We ran r2SCAN+rVV10, against HSE06's band edges on an interstitial H atom (Hᵢ) in LiBe₂InTe₄ (I-4) and found that its E_C − E_D is 1.02 eV, its acceptor energy level E_A measured from the top of the valence band is 1.01 eV, its deepest defect level measured from the nearest band edge is 1.01 eV and its defect formation energy of interstitial hydrogen in the +1 charge state for E_F at the top of the valence band is 1.03 eV.
We ran r2SCAN+rVV10 on K₂Zn₃Se₄ (P-4m2) and found that its Wulff-shape surface energy Σγ_hkl A_hkl/ΣA_hkl is 0.33 J/m^2, its largest {hkl} Wulff area fraction is 52 %, its ECS flatness is 1.7, its degree of elongation of the equilibrium particle shape is 1, its Wulff shape sphericity Ψ is 0.88 and its formation energy at a particle size of 5 nm is -0.885 eV/atom.
We ran r2SCAN on a K₇Nb₈O₂₄(100) slab (Pm-3m) and found that its specific surface energy is 0.95 J/m^2.
We ran r2SCAN on NaRuO3 (Pn-3) and found that its G-modulus is 30 GPa and its elastic modulus is 80 GPa.
When a strontium selenite(100) slab (Pnma) is calculated with band alignment in G0W0 (on r2SCAN's bands), the G₀W₀ ionization energy (IE) of the lowest-energy facet is 7.41 eV and the E_vac − E_CBM (G0W0, most stable face) is 0.79 eV.
When BaZrO3 (cubic perovskite, Pm-3m) is measured, the band gap is 5.3 eV. We ran DD-RSH-CAM with spin-orbit coupling on BaZrO3 (Imma) and found that its calculated E_g is 5.80 eV.
We ran PBEsol, at the ground state's structure on rhombohedral YOF (R-3m) and found that its Ce(III) 5d level depth below E_C (est.) is 0.68 eV.
When AlSi₇C₇N (Pmn2₁) is calculated with r2SCAN+rVV10, the enthalpy of formation is -0.47 eV/atom.